Crystal	System	Theory	Remark	Result
amorphous Si3N4 with 4.3 NH2 and 4.3 NH per nm²	reaction [C5H7O2]* + Hf(MeCp)2Me(OMe) → Me* + [C5H7O2]Hf(MeCp)2(OMe) (Hf(MeCp)2Me(OMe) = methoxo(methyl)bis(methylcyclopentadienyl)hafnium) at a full inhibitor layer of acetylacetone (enol) (bound by Hacac + NH2* → C5H7O2* + NH3; 3.4 per nm²), less one molecule per cell,, 1.16 nm² cell	r2SCAN+rVV10	an unconfirmed saddle; one patch of a glass that a learned potential made; the slab has a lower form	d(Hf–O) of the reacting pair at the TS 3.71 Å; d(C–Si) of the reacting pair at the TS 2.50 Å; d(Hf–C) of the reacting pair at the TS 2.38 Å; d(O–Si) of the reacting pair at the TS 1.82 Å
bare W(110) slab	HfCl4 adsorbed on a full inhibitor layer of 1-hexyne (bound by BuCCH → C6H9* + ½ H2; 5.4 per nm²), less one molecule per cell,, in-plane cell area 1.48 nm², pressure of the gas 10 Pa	transition-state theory on r2SCAN+rVV10	not checked against measurements; with estimated vibrations	log10 of the equilibrium fractional coverage by the intact molecule at 250 °C, ignoring reactions -9.6